DFT results

KLiRuBr6 [P312] by r²SCAN+rVV10 → electrons per atom (filled shells, K 3p) 6.0, band centre from the valence band top (filled shells, K 3p) -12.81 eV, electrons per atom (filled shells, Ru 4d) 6.5, band centre from the valence band top (filled shells, Ru 4d) -3.19 eV, electrons per atom (filled shells, Br 4p) 5.4, band centre from the valence band top (filled shells, Br 4p) -2.27 eV
inverse perovskite LiSrH3 [Pm-3m] by r²SCAN → electrons per atom (filled shells, H 1s) 1.6, band centre from the valence band top (filled shells, H 1s) -2.53 eV
Ba3Ru2TaO9 [P6_3/mmc, No. 194] by r²SCAN → electrons per atom (filled shells, O 2p) 5.0, band centre from the Fermi level (filled shells, O 2p) -4.20 eV
MnPd2Cu [P4/mmm, No. 123] by r²SCAN → electrons per atom (filled shells, Mn 3d) 5.4, band centre from the Fermi level (filled shells, Mn 3d) -2.96 eV, electrons per atom (filled shells, Pd 4d) 9.5, band centre from the Fermi level (filled shells, Pd 4d) -2.87 eV, electrons per atom (filled shells, Cu 3d) 9.8, band centre from the Fermi level (filled shells, Cu 3d) -2.28 eV
Ta3WMo8 [Immm, No. 71] by r²SCAN → electrons per atom (filled shells, Ta 5d) 3.9, band centre from the Fermi level (filled shells, Ta 5d) -2.53 eV, electrons per atom (filled shells, W 5d) 4.8, band centre from the Fermi level (filled shells, W 5d) -2.81 eV, electrons per atom (filled shells, Mo 4d) 5.2, band centre from the Fermi level (filled shells, Mo 4d) -2.61 eV
La2Pd4Sb3P [P-4m2, No. 115] by r²SCAN → electrons per atom (filled shells, La 5d) 2.1, band centre from the Fermi level (filled shells, La 5d) -2.59 eV, electrons per atom (filled shells, La 4f) 0.2, band centre from the Fermi level (filled shells, La 4f) -1.80 eV, electrons per atom (filled shells, Pd 4d) 9.3, band centre from the Fermi level (filled shells, Pd 4d) -3.58 eV
HfRhAl [Pnma, No. 62] by r²SCAN → electrons per atom (filled shells, Hf 5d) 2.9, band centre from the Fermi level (filled shells, Hf 5d) -2.54 eV, electrons per atom (filled shells, Rh 4d) 8.3, band centre from the Fermi level (filled shells, Rh 4d) -3.31 eV, electrons per atom (filled shells, Al 3p) 2.3, band centre from the Fermi level (filled shells, Al 3p) -3.12 eV
Ba2AuHfSe5 [Cmc21] by r²SCAN+rVV10 → electrons per atom (filled shells, Ba 5p) 6.0, band centre from the Fermi level (filled shells, Ba 5p) -12.77 eV, electrons per atom (filled shells, Au 5d) 9.5, band centre from the Fermi level (filled shells, Au 5d) -3.81 eV, electrons per atom (filled shells, Hf 5d) 2.6, electrons per atom (filled shells, Se 4p) 4.9
ScCuZn2 [Fm-3m] by r²SCAN → electrons per atom (filled shells, Sc 3d) 2.5, band centre from the Fermi level (filled shells, Sc 3d) -1.92 eV, electrons per atom (filled shells, Cu 3d) 9.8, band centre from the Fermi level (filled shells, Cu 3d) -3.08 eV, electrons per atom (filled shells, Zn 3d) 9.9, band centre from the Fermi level (filled shells, Zn 3d) -7.54 eV
Sc3IrZn [Cmcm] by r²SCAN → electrons per atom (filled shells, Sc 3d) 1.9, band centre from the Fermi level (filled shells, Sc 3d) -1.97 eV, electrons per atom (filled shells, Ir 5d) 8.1, band centre from the Fermi level (filled shells, Ir 5d) -3.10 eV, electrons per atom (filled shells, Zn 3d) 9.9, band centre from the Fermi level (filled shells, Zn 3d) -7.61 eV
C12H10N10Zn [P-1, No. 2] by r²SCAN+rVV10 → electrons per atom (filled shells, Zn 3d) 9.9, band centre from the valence band top (filled shells, Zn 3d) -5.16 eV, electrons per atom (filled shells, C 2p) 2.8, band centre from the valence band top (filled shells, C 2p) -5.31 eV, electrons per atom (filled shells, N 2p) 3.3, band centre from the valence band top (filled shells, N 2p) -4.67 eV
AgGa2O2(PO4) [C2/c] by r²SCAN → electrons per atom (filled shells, Ag 4d) 9.9, band centre from the valence band top (filled shells, Ag 4d) -1.22 eV, electrons per atom (filled shells, Ga 4s) 0.5, band centre from the valence band top (filled shells, Ga 4s) -6.80 eV, electrons per atom (filled shells, Ga 4p) 0.8, band centre from the valence band top (filled shells, Ga 4p) -4.68 eV
Sc6Sn2CN [P4/mmm, No. 123] by r²SCAN → electrons per atom (filled shells, Sc 3d) 1.8, band centre from the Fermi level (filled shells, Sc 3d) -2.52 eV, electrons per atom (filled shells, Sn 5s) 1.4, band centre from the Fermi level (filled shells, Sn 5s) -8.38 eV, electrons per atom (filled shells, Sn 5p) 3.4, band centre from the Fermi level (filled shells, Sn 5p) -2.96 eV
Ag4AuF [P4/mmm] by r²SCAN → electrons per atom (filled shells, Ag 4d) 9.9, band centre from the Fermi level (filled shells, Ag 4d) -4.33 eV, electrons per atom (filled shells, Au 5d) 9.8, band centre from the Fermi level (filled shells, Au 5d) -4.31 eV, electrons per atom (filled shells, F 2p) 5.7, band centre from the Fermi level (filled shells, F 2p) -4.93 eV
TlTcHBr6 [P1, No. 1] by r²SCAN+rVV10 → electrons per atom (filled shells, Tl 6s) 2.0, band centre from the valence band top (filled shells, Tl 6s) -3.53 eV, electrons per atom (filled shells, Tl 6p) 0.8, electrons per atom (filled shells, Tc 4d) 5.3, band centre from the valence band top (filled shells, Tc 4d) -2.81 eV, electrons per atom (filled shells, H 1s) 0.6
CeRhGe [Pnma] by r²SCAN → electrons per atom (filled shells, Ge 4s) 1.3, band centre from the Fermi level (filled shells, Ge 4s) -9.11 eV, electrons per atom (filled shells, Ge 4p) 2.7, band centre from the Fermi level (filled shells, Ge 4p) -3.12 eV